Calculated properties

We ran DFT-LDA on a thin (100)-oriented layer of CsCdAs (about 9 Å thick (on the ordered crystal's own axes), with P for the outermost As) and found that its E_vac − E_CBM is 2.3 eV.

When HfPdAgIn in F4̄3m, cubic is calculated with PET-OMAD-S (machine-learned potential), the formation energy is -0.4 eV/atom.

We ran rVV10 on In substituting for Zn in Mg2ZnO3 in P42/mmc (1 in 4) (remark: doubtful) and found that its total magnetic moment per cell is 0.002 μB and its max. atomic spin moment ms is 0.000 μB.

When Au-site Ag (7-fold site) in Au₃Sn₂Sb₂ in C2/m, monoclinic (1 in 12) is calculated with r2SCAN meta-GGA, the ΔE_sub is 0.5 eV.